Calculated properties

With DFT-PBEsol, we obtain for Li₂CaSiS₄ [I4̄2m, No. 121] a bulk modulus B0 of 47 GPa.